crystal; space group; system; functional; remark; result
NbZr₄C₅; #139; tungsten on the zirconium site (W_Zr) (site 2 of 2), 5% W doping; r²SCAN+rVV10; -; mean density of states in a window of roughly ±0.4 eV centred on E_F 0.227 states/eV per atom
VSnO4; I41md; (110) surface, 9.2 Å film; DFT-HSE06; doubtful: it includes the strain energy of another functional's geometry; specific surface energy 1.10 J/m^2
Ca₂SrBa₃; #123; (110) slab, 13.2 Å thick film; DFT-HSE06; -; calculated electronic band gap 0.00 eV
Cu₄Ti₃Si₂; #189; (101̄0) slab, 20.9 Å thick film; vdW-DF3-opt2; -; calculated electronic band gap 0.00 eV
TiRhCo2; P4/mmm; neutral Ti vacancy, 32-atom cell; DFT-r2SCAN; -; "mean density of states in a window of roughly ±0.4 eV centred on E_F 0.740 states/eV per atom; spin polarization near the Fermi level -66.70 %; total spin moment m_s of the cell 24.92 μB; highest spin moment of any atom 1.799 μB"
MoZnF₆; #148; (112̄0) slab, 13.0 Å thick film; DFT-PBEsol; -; net magnetic moment μ 0.25 μ_B/atom
Cu₂NiCo₄; #160; (112̄0) slab, 3.7 Å thick film; r²SCAN+rVV10; -; net magnetic moment μ 1.25 μ_B/atom
WAlO4; C2/m; Se substituting for O (site 3 of 3), 1 in 24; DFT-PBEsol; -; substitution energy E_sub 7.41 eV
W₅Ta₃; #123; (110) slab, 9.0 Å thick film; HISS; -; calculated electronic band gap 0.00 eV
Al₃InBAs₅; #160; -; HSE12s; -; "calculated largest eigenvalue gap in the neighborhood of the Fermi level 0.302 eV; calculated HOMO-LUMO gap 0.302 eV"
KBiSeTe; R3m; P substituting for Se, 1 in 7; DFT-HSE06; doubtful: the moment doesn't fit the electron count, so bands are partly filled on this k-mesh; "calculated largest eigenvalue gap in the neighborhood of the Fermi level 1.494 eV; calculated HOMO-LUMO gap 0.000 eV; total spin moment m_s of the cell 0.504 μB; highest spin moment of any atom 0.153 μB"
PdN₂O₆; #14; 2D form, 1-layer; DFT-HSE06; -; valence band maximum below the vacuum level 8.32 eV
TlHoSe₂; #166; -; MGGAC; -; highest spin moment of any atom 3.923 μB
NaP2SbS6; P21; -; DD-r²SCANH; -; "calculated largest eigenvalue gap in the neighborhood of the Fermi level 3.530 eV; calculated HOMO-LUMO gap 3.530 eV"
CoFrBr₃; #194; neutral cobalt monovacancy (V_Co), supercell size: 30 atoms; BEEF-vdW; -; calculated HOMO-LUMO gap 0.000 eV
K2NiBr5; P4/mmm; S substituting for Br (5-fold site), 1 in 20; DFT-PBEsol; doubtful; total spin moment m_s of the cell 0.653 μB